Computed values

Crystal  Space group  Case  Functional  Theoretical bandgap energy [eV]  expt.
BaCuSeF  P4/nmm  on the r2SCAN structure  G₀W₀@r²SCAN, plus r²SCAN's shift by spin-orbit coupling  2.86  band gap = 3.0 eV (298 K, bulk sample, undoped)